Calculated properties

compound, space group, functional, remark, mixing enthalpy with respect to C2/m HfTiSi₄ and C2/m VTiSi₄ [meV atom⁻¹]
Ti₂VHfSi₈, Cm, PBE, doubtful: it includes the strain energy of another functional's geometry, 8.911